Simulation summary

| Crystal | Symmetry | Method | Remark | Energy of mixing from PdCu8 and PdAg8 in the I4/mmm structure [meV/atom] |
|---|---|---|---|---|
| PdCu5Ag3 | No. 44 | optB86b-vdW | doubtful: it includes the strain energy of another functional's geometry | 73.31 |